Computed values

Q: What does hybrid DFT (HSE06) give for ordered In2.5Al0.5P2Bi (P3m1, trigonal) (remark: doubtful: it includes the strain energy of another functional's geometry)?
A: The formation energy is -0.2 eV/atom.